KLiYF5 (100) (space group P21/c), top layer KF, then F by r2SCAN meta-GGA → E_surf 0.45 J/m²
GaAlO2 (0001) (space group R-3m), top layer half a plane of Ga, then O by r2SCAN meta-GGA → E_surf 0.83 J/m²
Mg4Ni (110) (space group I4/m), top layer Mg, then Mg and Ni by r2SCAN meta-GGA → E_surf 0.75 J/m²
LaNiGa (001) (space group P21/c), top layer Ni, then LaGa by r2SCAN meta-GGA → E_surf 1.35 J/m²
InGeTe3 (10-17) (space group R-3), top layer Te, then Te (out of GeTe), Ge (out of GeTe), In, Te and Te by r2SCAN+rVV10 → E_surf 0.27 J/m²
stannite-type Cu2HgSnS4 (101), top layer half a plane of Hg, then S by r2SCAN meta-GGA → E_surf 0.46 J/m²
La2Pd4GaSi3 (112) (space group P-4m2), top layer PdSi, then La2Pd2GaSi by r2SCAN meta-GGA → E_surf 1.15 J/m²
La2Pd2Bi (201) (space group P4/mbm), top layer Pd, then La by r2SCAN+rVV10 → E_surf 0.94 J/m²
SbOCl (space group P21/c), (001) surface, ending in SbO over Cl by r2SCAN meta-GGA → E_surf 0.27 J/m²
Ag2BeSiTe4 (110) (space group I-4), top layer half a plane of AgBe, then Te by r2SCAN+rVV10 → E_surf 0.56 J/m²
SrMg9Ga3 (001) (space group C2/m), top layer half a plane of MgGa, then 2 Mg by r2SCAN meta-GGA → E_surf 0.80 J/m²
W17O47 (100) (space group P2/m), top layer O, then O, W and O by r2SCAN meta-GGA → E_surf 0.96 J/m²
Ca2In (101) (space group Pnma), top layer In, then Ca and Ca by r2SCAN meta-GGA → E_surf 0.72 J/m²
Fe5O7 (101) (space group C2/m), top layer O, then O, O and Fe by r2SCAN meta-GGA → E_surf 1.03 J/m²
rock-salt PbSe (space group Fm-3m), (210) surface, ending in half a plane of PbSe over PbSe by r2SCAN+rVV10 → E_surf 0.49 J/m²
CaMg2Au (space group Cmcm), (010) surface, ending in Ca over 2 Mg by r2SCAN meta-GGA → E_surf 0.67 J/m²
antifluorite Rb2S (331), top layer Rb, then S by r2SCAN+rVV10 → E_surf 0.30 J/m²
Ca2SiF8 (space group C2/m), (010) surface, ending in 2 F over Ca2SiF4 by r2SCAN meta-GGA → E_surf 0.33 J/m²
Cu2CdSiS4 (space group I-42m), (001) surface, ending in half a plane of Cu over 2 S by r2SCAN meta-GGA → E_surf 0.39 J/m²
Sr2MgMoO6 (space group I4/m), (101) surface, ending in half a plane of Mg over O by r2SCAN meta-GGA → E_surf 1.35 J/m²
KTe3O6F (space group R-3), (0001) surface, ending in K over 3 O by r2SCAN meta-GGA → E_surf 0.17 J/m²
Fe5Co6Al (100) (space group Immm), top layer Fe5Co6Al, then Fe5Co6Al by r2SCAN meta-GGA → E_surf 2.66 J/m²
La2TeS2 (01-11) (space group P-3m1), top layer S, then La by r2SCAN+rVV10 → E_surf 0.58 J/m²
ErIrSi (100) (space group Pnma), top layer half a plane of Er, then Ir by r2SCAN meta-GGA → E_surf 1.83 J/m²